Simulation summary

| Formula | Symmetry | lab value | Functional | Remark | Formation energy [eV per atom] |
|---|---|---|---|---|---|
| In2Te2S3 | No. 12 | - | r²SCAN+D3(BJ) | - | -0.39 |
| ordered Ba0.5Ca0.5AgAs | No. 164 | - | DFT-r2SCAN | - | -0.91 |
| Sr2Pd2Ga | No. 15 | - | DFT-PBEsol | - | -0.67 |
| Ca4Ir4RuAu3 | No. 10 | - | DFT-r2SCAN | - | -0.47 |
| IrRhZnAl | No. 216 | - | optB88-vdW | - | -0.66 |
| SnO2 | C2/m | SnO2 (tetragonal, P42/mnm): formation enthalpy = -2.006 eV/atom (298 K) | DFT-r2SCAN | - | -1.80 |
| ordered Sn0.25Ge0.75Se0.75Te0.25 | No. 160 | - | SCAN | doubtful: it includes the strain energy of another functional's geometry | -0.18 |
| MnFe2Co | No. 25 | - | DFT-PBEsol | - | 0.06 |
| Ba2MgS2I2 | No. 139 | - | DFT-r2SCAN | - | -2.16 |
| ordered In0.25Al0.75As0.25Sb0.75 | No. 8 | - | DFT-PBEsol | - | -0.15 |
| TiTaC | P3m1 | - | WC | doubtful: it includes the strain energy of another functional's geometry | -0.64 |
| ordered InP0.8As0.2 | No. 166 | - | DFT-r2SCAN | - | -0.12 |